Calculated properties

Q: What does DFT (r2SCAN) give for Sr2Ca2Zn (I4/mmm)?
A: The permittivity at 633 nm (ε1) is -8.7 and the permittivity at 633 nm (ε2) is 4.6.

Q: What does DFT (r2SCAN) give for Y3Ag5Al6 (Immm)?
A: The permittivity at 633 nm (ε1) is -6.9 and the permittivity at 633 nm (ε2) is 22.